Simulation summary

| Crystal | Case | Functional | Remark | Result |
|---|---|---|---|---|
| (0001) face of 4H-SiC with one hydrogen atom bonded to every surface silicon atom | etch step (*C)3SiH + HF(g) + H2O(g) → (*C)3SiF + H2(g) + H2O(g) (HF replacing H, with H2O as the proton's relay), 0.98 nm² cell | HSE06-D3(BJ)//r²SCAN+rVV10 | r2SCAN+rVV10 missed its lab check on barriers; on the hexagonally stacked one of this polytype's two terraces | activation barrier (from the adsorbed state) 1.51 eV; transition-state energy (relative to the separated reactants) 0.87 eV; reverse barrier (from the adsorbed products) 2.32 eV |
| hydrogen-passivated (2×1) reconstruction of the silicon (001) surface, outside the reaction site | reaction PH2C(CH3)3(g) → PHC(CH3)3* + H* (dissociative adsorption) at neighbouring atoms of two dimers in one row (bare Si and bare Si), 2.36 nm² cell | rev-vdW-DF2//r²SCAN+rVV10 | r2SCAN+rVV10 missed its lab check on barriers | activation barrier (from the adsorbed state) 0.17 eV; transition-state energy (relative to the separated reactants) -1.41 eV; reverse barrier 1.26 eV |
| hydroxyl-covered (0001) face of hexagonal La$_2$O$_3$ with an areal density of 10.0 OH nm⁻² | reaction O-Hf(C5H5)(NMe2)2* + H2O → O-Hf(C5H5)(NMe2)(OH)* + HNMe2 (co-reactant's ligand exchange; following O-H* + HfCp(NMe2)3 → O-Hf(C5H5)(NMe2)2* + HNMe2; the grafted Hf is bonded to one O and one OH of the surface), 1.20 nm² cell | ωB97M-V//r²SCAN+rVV10 | r2SCAN+rVV10 missed its lab check on barriers; the barrier may be largely the molecule's release from another site | activation barrier (from the adsorbed state) 0.16 eV; transition-state energy (relative to the separated reactants) -0.62 eV; reverse barrier (from an intermediate) 0.21 eV |
| clean Pd(111) | etch step CHF3(g) → CHF2 (on 1 Pd) + F (on 3 Pd) (CHF3 breaking its C-F bond), 1.05 nm² cell | rev-vdW-DF2//r²SCAN+rVV10 | not checked against measurements; its electronic state is in doubt | activation barrier (from the adsorbed state) 1.96 eV; transition-state energy (relative to the separated reactants) 1.78 eV; reverse barrier 1.26 eV; overall barrier (largest rise from any state to a later one) 1.96 eV |
| clean TiN (100) facet | reaction Ru(dmbd)(CO)3 → RuC9H10O3* (in which its C bonds to the surface's N; Ru(dmbd)(CO)3 = tricarbonyl(2,3-dimethylbutadiene)ruthenium), 1.16 nm² cell | r²SCAN+rVV10 | this method missed its lab check on barriers | activation barrier (from the adsorbed state) 0.71 eV; transition-state energy (relative to the separated reactants) -1.08 eV |
| hydroxylated wurtzite ZnO(0001) with 5.6×10¹⁴ cm⁻² bridging OH groups | reaction O-H* + ZnEt2 → O-ZnEt* + C2H6 (first ligand exchange), 1.08 nm² cell | r²SCAN+rVV10 | this method missed its lab check on barriers; a barrierless path may exist; a higher saddle may lie on the way; the polar slab has an unscreened field | activation barrier (from an intermediate) 1.17 eV; transition-state energy (relative to the separated reactants) -0.90 eV; reverse barrier (from the adsorbed products) 1.01 eV |
| otherwise clean Si(001)-2×1, with its top two layers of Ge | reaction Cl* + H* → HCl(g) (recombinative desorption) at the two atoms of one dimer (Ge-Cl and Ge-H), 2.36 nm² cell | r²SCAN+rVV10 | this method missed its lab check on barriers | activation barrier 1.65 eV; reverse barrier (from the adsorbed products) 0.06 eV; overall barrier (largest rise from any state to a later one, desorption included) 1.92 eV |
| H-covered In$_{0.25}$Ga$_{0.75}$N(0001) with a 2×2 N-adatom reconstruction | reaction Mg(C5H5)2(g) + H* → MgC5H5* + C5H6(g) (exchange with a surface group; the molecule's C atom bonds to the surface group's H atom, and the rest of the molecule stays on the surface) at a surface N adatom, 1.11 nm² cell | HSE06-D3(BJ)//r²SCAN+rVV10 | not checked against measurements; one random arrangement of the alloy | activation barrier (from the adsorbed state) 2.00 eV; transition-state energy (relative to the separated reactants) 0.18 eV; reverse barrier (from the adsorbed state) 1.20 eV; overall barrier (largest rise from any state to a later one, desorption included) 2.40 eV |